Calculated properties

Formula  System  Functional  Remark  Result
m-Hf0.5Zr0.5O2 (001) slab in vacuum (P21/c, 6 cation layers)  Hf and Zr in alternate planes, at +1.5% biaxial strain, bare  r²SCAN+rVV10  this method missed its lab check  cation layer 1–2 spacing change vs. bulk (layer 1 on the higher-E_vac side) 1.9 %; cation layer 2–3 spacing change vs. bulk (layer 1 on the higher-E_vac side) 1.3 %; cation layer 3–4 spacing change vs. bulk (layer 1 on the higher-E_vac side) 1.1 %; cation layer 4–5 spacing change vs. bulk (layer 1 on the higher-E_vac side) 1.4 %; cation layer 5–6 spacing change vs. bulk (layer 1 on the higher-E_vac side) 1.9 %
m-ZrO2 (010) slab in vacuum (P21/c, 8 cation layers)  bare  r²SCAN+rVV10  this method missed its lab check  Δd_1,2/d_bulk (cation layers counted from the surface, average of both surfaces) -7.9 %; Δd_2,3/d_bulk (cation layers counted from the surface, average of both surfaces) 1.6 %; Δd_3,4/d_bulk (cation layers counted from the surface, average of both surfaces) -0.4 %; Δd_4,5/d_bulk (cation layers counted from the surface, average of both surfaces) 0.4 %